Simulation summary

We ran HSE06+D3 on Hf2SnS5Se (P3m1) (+1.5% biaxial strain in the (0001) plane) and found that its lattice strain perpendicular to the (0001) planes is -0.726 %.
We ran r²SCAN on Mn5Si3 (P63/mcm) (+1% biaxial strain in the (0001) plane) and found that its lattice strain perpendicular to the (0001) planes is -0.563 %.
We ran r²SCAN on Al₆PtCoNb₄ (P3̄m1, no. 164) (-0.8% biaxial strain in the (0001) plane) and found that its lattice strain perpendicular to the (0001) planes is 0.584 %.
We ran HSE06 on CdCaPH (P6₃mc, no. 186) (-2% biaxial strain in the (0001) plane) and found that its lattice strain perpendicular to the (0001) planes is 1.945 %.
We ran r²SCAN on MoV₂TaO₆ (R3, no. 146) (+0.8% biaxial strain in the (0001) plane) and found that its lattice strain perpendicular to the (0001) planes is -0.916 %.
We ran PBEsol on Co₆NiGe (P6̄m2, no. 187) (+1.5% biaxial strain in the (0001) plane) and found that its lattice strain perpendicular to the (0001) planes is -1.001 %.
We ran r2SCAN+rVV10 on Mo₂PtSe₂Te₄ (P6̄m2, no. 187) (-1% biaxial strain in the (0001) plane) and found that its lattice strain perpendicular to the (0001) planes is 0.801 %.
When Ni₃IrTi₃Si₅ (R3m, no. 160) (+1% biaxial strain in the (0001) plane) is calculated with r²SCAN, the lattice strain perpendicular to the (0001) planes is -0.816 %.